DFT results

Compound & Space group & Case & Functional & Remark & Electron work function [eV] \\
\hline
AgCu$_{6}$ intermetallic & #71 & (100) surface, 6.6 Å film & DFT (LDA) & - & 4.41 \\
TaNbAgS$_{4}$ (tantalum niobium silver sulfide) & - & neutral vacant Ta site (Va$_{\mathrm{Ta}}$) in a sheet, 28-atom cell & DFT-HSE06 & doubtful & 6.08 \\
Pd$_{3}$CuGa$_{2}$ intermetallic & #123 & (110) surface, 8.8 Å film & DFT-HSE06 & - & 4.77 \\
RuB & Immm & (010) surface, 9.8 Å film & DFT-HSE06 & - & 5.51 \\
IrSbP & #14 & (010) surface, 9.3 Å film & TPSS & - & 4.80 \\
BaLaBi intermetallic & #139 & (100) surface, 9.9 Å film & DFT-PBEsol & - & 2.47 \\
Fe$_{5}$C$_{2}$ (iron carbide) & #15 & (001) surface, 12.2 Å film & DFT-HSE06 & doubtful & 4.17 \\
YAu$_{4}$Sn intermetallic & #123 & (101) surface, 13.5 Å film & DFT (LDA) & - & 4.69 \\